First-principles data

Calculations on an O atom (bonded to 2 In and 2 Zn at 1.97 to 2.21 Å) in In-Ga-Zn oxide (amorphous, 3:1:2 metal atomic ratio) (defect-free, quenched sample 4) with HSE06 on r2SCAN geometries (remark: such values missed their lab check; a learned potential made the glass) yield a quadrupole coupling C_Q of ¹⁷O of -2.18 MHz.
Calculations on an O atom (bonded to 4 Zn; 3.33 Å from the defect) at interstitial H (charge +1; as a hydroxyl; nearest metals Zn at 2.3 Å, Zn at 2.4 Å, Zn at 2.5 Å, Zn at 2.7 Å and Zn at 3.0 Å) in amorphous oxide of Ga and Zn in the atomic ratio 1:5 with r²SCAN (remark: such values missed their lab check; a learned potential made the glass) yield a quadrupole coupling C_Q of ¹⁷O of -1.27 MHz and a field-gradient asymmetry η of 0.71.
Calculations on an O atom (bonded to 4 In; 3.73 Å from the defect) at an O vacancy (charge +2; the missing O was bonded to 3 In; nearest metals In at 2.3 Å, In at 2.3 Å, In at 2.5 Å, In at 3.1 Å and In at 3.2 Å) in In-Ga-Zn oxide (amorphous, 10:1:1 metal atomic ratio) with HSE06 on r2SCAN geometries (remark: such values missed their lab check; a learned potential made the glass) yield a quadrupole coupling C_Q of ¹⁷O of -2.64 MHz.
With r2SCAN with semicore states, we obtain for an O atom (bonded to 2 In and 2 Ga at 1.86 to 2.32 Å) in In-Ga-Zn oxide (amorphous, 1:2:1 metal atomic ratio) (defect-free, quenched sample 3) (remark: such values missed their lab check; a learned potential made the glass) a quadrupole coupling C_Q of ¹⁷O of 2.27 MHz.
Calculations on an O atom (bonded to 1 In and 2 Ga at 1.81 to 2.13 Å) in In-Ga-Zn oxide (amorphous, 2:3:1 metal atomic ratio) (defect-free, quenched sample 1) with r²SCAN (remark: such values missed their lab check; a learned potential made the glass) yield a quadrupole coupling C_Q of ¹⁷O of 5.24 MHz and a field-gradient asymmetry η of 0.83.
Calculations on an O atom (bonded to 2 In and 2 Zn at 2.03 to 2.19 Å) in amorphous InGaZnO4 of low density (5.53 g/cm³) (defect-free, quenched sample 7) with HSE06 on r2SCAN geometries (remark: such values missed their lab check; a learned potential made the glass) yield a quadrupole coupling C_Q of ¹⁷O of -3.89 MHz.
With LAK on r2SCAN geometries, we obtain for an O atom (bonded to 2 In and 1 Ga; 3.99 Å from the defect) at an O vacancy holding one H (charge -1; as H on metal; the missing O was bonded to 1 In and 2 Zn; nearest metals Zn at 1.6 Å, Zn at 1.9 Å, In at 2.0 Å, Zn at 3.0 Å and Zn at 3.1 Å) in In-Ga-Zn oxide (amorphous, 1:1:2 metal atomic ratio) (remark: such values missed their lab check; a learned potential made the glass; it may ionize in a larger cell; metals trap two of the electrons, and in HSE06 such forms are almost never as stable as charge +1) a quadrupole coupling C_Q of ¹⁷O of 4.69 MHz.
With HSE06 on r2SCAN geometries, we obtain for an O atom (bonded to 3 Ga at 1.86 to 2.07 Å) in amorphous oxide of Ga and Zn in the atomic ratio 5:1 (defect-free, quenched sample 1) (remark: such values missed their lab check; a learned potential made the glass) a quadrupole coupling C_Q of ¹⁷O of -4.83 MHz.
With r²SCAN, we obtain for an O atom (bonded to 3 Ga; 2.67 Å from the defect) at an O vacancy holding one H (charge +1; as H on metal; the missing O was bonded to 3 Ga; nearest metals Ga at 1.8 Å, Ga at 1.8 Å, Ga at 2.6 Å, Ga at 3.1 Å and Ga at 3.4 Å) in amorphous-phase Ga2O3 (remark: such values missed their lab check; a learned potential made the glass) a quadrupole coupling C_Q of ¹⁷O of 5.70 MHz and a field-gradient asymmetry η of 0.51.
Calculations on an O atom (bonded to 2 Ga and 1 Zn at 1.88 to 2.06 Å) in amorphous In-Ga-Zn oxide (In:Ga:Zn = 4:2:3) (defect-free, quenched sample 6) with HSE06 on r2SCAN geometries (remark: such values missed their lab check; a learned potential made the glass) yield a quadrupole coupling C_Q of ¹⁷O of 3.47 MHz.
With HSE06 on r2SCAN geometries, we obtain for an O atom (bonded to 1 In, 1 Ga and 1 Zn at 1.86 to 2.29 Å) in amorphous In-Ga-Zn oxide (In:Ga:Zn = 2:1:1) (defect-free, quenched sample 7) (remark: such values missed their lab check; a learned potential made the glass) a quadrupole coupling C_Q of ¹⁷O of 5.06 MHz.
With LAK on r2SCAN geometries, we obtain for an O atom (bonded to 2 In and 1 Ga at 1.81 to 2.09 Å) in amorphous In-Ga-Zn oxide (In:Ga:Zn = 2:2:1) (defect-free, quenched sample 6) (remark: such values missed their lab check; a learned potential made the glass) a quadrupole coupling C_Q of ¹⁷O of 4.87 MHz.
Calculations on an O atom (bonded to 4 In; 3.40 Å from the defect) at an O vacancy holding one H (charge +1; as H on metal; the missing O was bonded to 3 In and 1 Zn; nearest metals In at 2.0 Å, Zn at 2.5 Å, In at 2.6 Å, In at 2.8 Å and In at 3.0 Å) in amorphous oxide of In and Zn in the atomic ratio 5:1 with r²SCAN (remark: such values missed their lab check; a learned potential made the glass) yield a quadrupole coupling C_Q of ¹⁷O of 3.47 MHz and a field-gradient asymmetry η of 0.60.
Calculations on an O atom (bonded to 2 In and 2 Zn; 3.14 Å from the defect) at an O vacancy holding one H (charge +1; as H on metal; the missing O was bonded to 2 In and 1 Zn; nearest metals Zn at 1.8 Å, In at 2.1 Å, Zn at 2.7 Å, In at 2.7 Å and Zn at 2.9 Å) in amorphous oxide of In and Zn in the atomic ratio 1:3 with HSE06 on r2SCAN geometries (remark: such values missed their lab check; a learned potential made the glass; includes a lasting rearrangement of the glass) yield a quadrupole coupling C_Q of ¹⁷O of 3.57 MHz.
Calculations on an O atom (bonded to 3 In and 1 Zn; 3.03 Å from the defect) at an O vacancy (charge 0; the missing O was bonded to 2 Ga and 1 Zn; nearest metals Ga at 1.4 Å, Ga at 1.7 Å, Zn at 2.0 Å, Zn at 3.0 Å and In at 3.2 Å) in amorphous In-Ga-Zn oxide (In:Ga:Zn = 2:1:2) with r²SCAN (remark: such values missed their lab check; a learned potential made the glass) yield a quadrupole coupling C_Q of ¹⁷O of 3.55 MHz and a field-gradient asymmetry η of 0.36.
Calculations on an O atom (neighbours Zn at 2.09 Å (which has 4 O), In at 2.12 Å (5 O), Zn at 2.12 Å (4 O), In at 2.14 Å (6 O); 2.45 Å from the defect) at an O vacancy holding one H (charge +1; as H on metal; the missing O was bonded to 1 In and 2 Zn; nearest metals Zn at 1.9 Å, In at 2.0 Å, Zn at 2.0 Å, In at 3.2 Å and Zn at 3.3 Å) in amorphous In-Zn oxide (In:Zn = 1:2) with HSE06 on r2SCAN geometries (remark: such values missed their lab check; a learned potential made the glass) yield a quadrupole coupling C_Q of ¹⁷O of 2.13 MHz and a field-gradient asymmetry η of 0.85.
With r²SCAN, we obtain for an O atom (bonded to 2 Ga and 2 Zn; 3.13 Å from the defect) at an O vacancy (charge +2; the missing O was bonded to 1 In, 1 Ga and 2 Zn; nearest metals Zn at 1.7 Å, Zn at 2.1 Å, Ga at 2.3 Å, In at 2.7 Å and Zn at 3.1 Å) in In-Ga-Zn oxide (amorphous, 1:1:4 metal atomic ratio) (remark: such values missed their lab check; a learned potential made the glass) a quadrupole coupling C_Q of ¹⁷O of -1.98 MHz and a field-gradient asymmetry η of 0.39.
Calculations on an O atom (bonded to 1 In and 2 Ga; 3.80 Å from the defect) at interstitial H (charge -1; as H on metal; nearest metals In at 1.8 Å, Ga at 2.7 Å, In at 2.8 Å, Ga at 2.9 Å and Ga at 3.1 Å) in amorphous oxide of In and Ga in the atomic ratio 1:1 with LAK on r2SCAN geometries (remark: such values missed their lab check; a learned potential made the glass; usually not the lowest form at this charge) yield a quadrupole coupling C_Q of ¹⁷O of 6.18 MHz.
With HSE06 on r2SCAN geometries, we obtain for an O atom (bonded to 4 In; 3.30 Å from the defect) at interstitial H (charge +1; as a hydroxyl; nearest metals In at 2.6 Å, In at 2.7 Å, In at 2.8 Å, In at 2.9 Å and In at 3.1 Å) in amorphous-phase In2O3 (remark: such values missed their lab check; a learned potential made the glass) a quadrupole coupling C_Q of ¹⁷O of -2.02 MHz.
Calculations on an O atom (bonded to 2 In and 1 Ga at 1.85 to 2.09 Å) in amorphous In-Ga-Zn oxide (In:Ga:Zn = 4:1:1) (defect-free, quenched sample 4) with r2SCAN with semicore states (remark: such values missed their lab check; a learned potential made the glass) yield a quadrupole coupling C_Q of ¹⁷O of 5.93 MHz.
With HSE06 on r2SCAN geometries, we obtain for an O atom (bonded to 4 In; 2.70 Å from the defect) at interstitial H (charge -1; as H on metal; nearest metals In at 1.9 Å, In at 1.9 Å, In at 2.8 Å, In at 3.0 Å and In at 3.3 Å) in amorphous oxide of In and Ga in the atomic ratio 2:1 (remark: such values missed their lab check; a learned potential made the glass; usually not the lowest form at this charge; includes a lasting rearrangement of the glass) a quadrupole coupling C_Q of ¹⁷O of 2.69 MHz.
With r²SCAN, we obtain for an O atom (bonded to 3 In and 1 Zn at 1.95 to 2.33 Å) in In-Ga-Zn oxide (amorphous, 5:1:3 metal atomic ratio) (defect-free, quenched sample 1) (remark: such values missed their lab check; a learned potential made the glass) a quadrupole coupling C_Q of ¹⁷O of -2.67 MHz and a field-gradient asymmetry η of 0.47.
Calculations on an O atom (bonded to 2 In and 1 Ga at 1.85 to 2.18 Å) in amorphous oxide of In and Ga in the atomic ratio 3:1 (defect-free, quenched sample 1) with LAK on r2SCAN geometries (remark: such values missed their lab check; a learned potential made the glass) yield a quadrupole coupling C_Q of ¹⁷O of 5.24 MHz.
Calculations on an O atom (bonded to 3 Ga; 3.93 Å from the defect) at an O vacancy holding two H (charge +2; as one H on metal and a hydroxyl; the missing O was bonded to 4 Ga; nearest metals Ga at 1.8 Å, Ga at 2.0 Å, Ga at 2.2 Å, Ga at 2.2 Å and Ga at 3.3 Å) in amorphous oxide of In and Ga in the atomic ratio 1:2 with HSE06 on r2SCAN geometries (remark: such values missed their lab check; a learned potential made the glass) yield a quadrupole coupling C_Q of ¹⁷O of 5.43 MHz.